Computed values

With DFT-r2SCAN, we obtain for rhombohedral SrNi12B6 [R-3m] a bandwidth of hyperbolic dispersion of 0.00 eV, a CIELAB chroma of 6, a color coordinate L* of 79, a colour coordinate a* of 1, a CIE 1976 colour parameter b* of 6 and a lowest of the three principal plasma energies of 3.23 eV.

Calculations on tetragonal Y3Si6N11 [P4bm] with DFT-HSE06 yield a calculated band gap of 4.31 eV.

With DFT-r2SCAN, we obtain for tetragonal NiRuSi4 [P4/mmm] a shear modulus of 52 GPa and an E-modulus of 143 GPa.

Calculations on hexagonal ThRuH2 [P-6m2] with DFT-r2SCAN yield a D_calc of 10.17 g/cm³, a crystal binding energy relative to isolated atoms of 4.35 eV/atom and a density of states at the Fermi energy of 0.317 per eV per atom.

Calculations on triclinic BaCuO2(O2) [P-1] with r2SCAN+U yield a V/N of 15.0 A^3/atom.

With DFT-r2SCAN, we obtain for the rhombohedral CaGdCoNi3 (0001) surface [R3m] a surface energy of 1.38 J m⁻².

With r2SCAN+rVV10, we obtain for the (10-12) surface of ZrPd2Be3 [P6/mmm] a surface energy of 2.36 J m⁻².

With DFT-r2SCAN, we obtain for the cubic FeAl3N4 (331) surface [P-43m] (remark: may be polar) a surface energy of 2.44 J m⁻².

Calculations on cubic Ra2YBiO6 [Fm-3m] with DFT-HSE06 yield a calculated Eg^dir of 3.57 eV.

Calculations on cubic zirconium oxysulfide (temperature: 300) with DFT-r2SCAN yield a max. principal κL (300 K, BTE, r2SCAN) of 9.27 W/mK, a Tr(κL)/3 of the isotopically pure material at room temperature (BTE, r2SCAN functional) of 9.52 W/mK, a Γ_4ph/Γ_total of heat-carrying phonons at room temperature (r2SCAN, BTE) of 2.8 %, a Λ at κ_cum/κL = 0.5 (r2SCAN phonon BTE, 300 K) of 35.9 nm, a BTE-calculated LTC along the a axis at room temperature using r2SCAN of 9.27 W/mK and a lattice thermal conductivity along the b axis at room temperature (BTE, r2SCAN) of 9.27 W/mK.

Calculations on Au4InGa3O8 [P63/mmc] with DFT-r2SCAN yield a calculated band gap of 0.16 eV.

Calculations on tetragonal ordered Hg0.5Zn0.5Te [I-42d] (temperature: 300) with Boltzmann equation in PET-MAD, on a structure that the potential relaxed and DFT didn't yield an average lattice thermal conductivity at room temperature from the Boltzmann transport equation with a machine-learned potential of 1.69 W/mK, a highest principal lattice thermal conductivity at room temperature from the Peierls–Boltzmann equation with a machine-learned force field of 1.71 W/mK, a lowest directional lattice thermal conductivity at room temperature from the Boltzmann transport equation with a machine-learning interatomic potential of 1.64 W/mK, a ratio of maximum to minimum directional lattice thermal conductivity at room temperature from the Boltzmann transport equation with a machine learning interatomic potential of 1.04, a κL,avg (300 K, isotopically pure, BTE, MLIP) of 1.70 W/mK and an average phonon linewidth-to-frequency ratio at room temperature from the Boltzmann transport equation with a machine-learned interatomic potential of 2.70 %.

With derived from AMSET without the carriers' screening of phonons (r2SCAN's bands fitted to HSE06's, with spin-orbit coupling), and from the phonons' Boltzmann equation (r2SCAN+rVV10), we obtain for tetragonal ordered Mg0.5Hg0.5SnP2 [I-4] a peak n-type ZT at 600 K with the lattice thermal conductivity scaled from 300 K of 0.21.

Calculations on tetragonal ordered Ge0.75Si0.25S2 [P-4] with optB86b-vdW yield a D_calc of 3.01 g/cm³ and a decomposition energy (negative if stable) of 0 meV atom⁻¹.

With DFT-HSE06, we obtain for Cu2AgSnP7 [P21] a net spin moment of 0.00 Bohr magnetons per atom.

Calculations on orthorhombic Cu2MgTi2Ta2O12 [Pnnn] with r2SCAN+U yield a V/N of 10.9 A^3/atom.